According to PBEsol+DMFT, Fe2CoNiPd4P4 (space group #121) has a long-time d-shell moment in the paramagnet (maximum over sites) of 0.158 Bohr magnetons, a maximum equal-time d-shell moment of 1.667 Bohr magnetons and a quasiparticle mass enhancement factor m*/mb of 1.216.
According to HSE12, W2MnS4Se2 (space group #156) (remark: not the ground state) has a theoretical electronic band gap of 0.00 eV.
At the rSCAN level, TiP (space group R3m) shows a volume per atom of 15.4 Å³ per atom.
According to LDA, BaGeTe2 (space group #166) has a hole effective mass mh* harmonically averaged over directions of 0.395 mₑ.